Within DFT (PBEsol), Nb5Te4 (001) (space group No. 87) (slab thickness = 3.6 Å) is found to have a workfunction of 4.11 eV.

Within DFT (PBEsol), RuMg3C4 (100) (space group No. 71) (slab thickness = 8.5 Å) is found to have a workfunction of 3.77 eV.